Computed values

- wurtzite GaN, nearest-neighbor Sc(Ga)–Mn(Ga) pair, q = 0, S = 2, approx. Cs point group: PBEsol on HSE06 geometries net spin on all the Ga atoms 0.15 electrons, net spin on all the Mn atoms 3.52 electrons, net spin on all the N atoms 0.32 electrons, net spin on all the Sc atoms 0.02 electrons